[HSE06] Zr-Ti-Zn compound Zr₅TiZn₄ (space group #123), (110)-oriented surface, 4.6 Å film (remark: doubtful: it includes the strain energy of another functional's geometry): surface energy = 1.76 J/m²
[HSE06] Sc-Rh-Cu compound ScRhCu₂ (space group #139), (100)-oriented surface, 5.5 Å film (remark: doubtful: it includes the strain energy of another functional's geometry): surface energy = 1.95 J/m²
[HSE06] La-Ir-Al compound LaIrAl₃ (space group #107), (100)-oriented surface, 4.3 Å film (remark: doubtful: it includes the strain energy of another functional's geometry): surface energy = 1.35 J/m²
[PET-OMat-S (machine-learned potential)] Ta-Mo compound Ta₃Mo (space group #11), (100)-oriented surface, 10.6 Å film: surface energy = 2.68 J/m²
[HSE06] Pt-Ni-Al compound PtNi₃Al₄ (space group #139), (100)-oriented surface, 4.1 Å film (remark: doubtful: it includes the strain energy of another functional's geometry): surface energy = 1.66 J/m²
[PBEsol] Mg-La-Co compound MgLa₂Co₂ (space group #71), (010)-oriented surface, 11.4 Å film: surface energy = 0.98 J/m²
[r2SCAN] YCu4P2 (space group P42/mnm), (001) surface, 3.7 Å film: surface energy = 1.32 J/m²
[r2SCAN] V-Pt compound VPt₃ (space group #194), (0001)-oriented surface, 6.7 Å film: surface energy = 1.79 J/m²
[r2SCAN] Mg-V-Rh compound Mg₃VRh₄ (space group #123), (110)-oriented surface, 8.6 Å film: surface energy = 1.80 J/m²
[MACE-MPA-0 (machine-learned potential)] Nb-Ru-Rh-Al compound NbRu₂RhAl₂ (space group #99), (110)-oriented surface, 4.3 Å film: surface energy = 1.99 J/m²
[PBEsol] HfTaN (space group P4/nmm), (100) surface, 8.2 Å film: surface energy = 2.72 J/m²
[r2SCAN] Ag-In compound Ag₂In₃ (space group #12), (100)-oriented surface, 4.5 Å film: surface energy = 0.53 J/m²
[HSE06] Rh-Pt compound RhPt₄ (space group #166), (0001)-oriented surface, 11.2 Å film (remark: doubtful: it includes the strain energy of another functional's geometry): surface energy = 1.43 J/m²
[r²SCAN+SOC] Nb-Pd compound Nb₃Pd₂ (space group #139), (101)-oriented surface, 8.3 Å film (remark: doubtful: it includes the strain energy of another functional's geometry): surface energy = 2.39 J/m²
[PBEsol] Ba2Cu2Cd2S5 (space group C2/m), (100) surface, 19.9 Å film: surface energy = 0.50 J/m²
[r2SCAN] niobium ruthenium silicide (NbRu₅Si₄) (space group #123), (110)-oriented surface, 8.2 Å film: surface energy = 2.10 J/m²
[PBEsol] Bi2 In1 Sb1 Te6 (010) (space group #44), 12.7 Å film (remark: doubtful: the cells may differ in a second way, such as a distortion that only some of them made, so their differences needn't come from the stated change): surface energy = 0.23 J/m²
[PET-OMat-S (machine-learned potential)] Zr-Ta-Ag compound ZrTaAg (space group #129), (100)-oriented surface, 8.5 Å film: surface energy = 1.74 J/m²
[PBEsol] Mg2 Se1 Te1 (110) (space group #123), 11.4 Å film: surface energy = 0.24 J/m²
[r2SCAN] sodium aurate (100) (space group #63), 5.4 Å film: surface energy = 0.31 J/m²
[PET-OMat-S (machine-learned potential)] Hf-Ti-Rh compound Hf₅TiRh₄ (space group #123), (101)-oriented surface, 9.6 Å film: surface energy = 1.98 J/m²
[HSE06] layered perovskite SRO214 (100), 5.7 Å film (remark: doubtful: it includes the strain energy of another functional's geometry): surface energy = 1.17 J/m²
[r2SCAN] Ni2AuAgSn4 (space group C2/m), (010) surface, 6.1 Å film: surface energy = 0.99 J/m²
[PBEsol] Rh-Pt-Pd compound RhPt₅Pd₄ (space group #123), (110)-oriented surface, 5.8 Å film: surface energy = 2.19 J/m²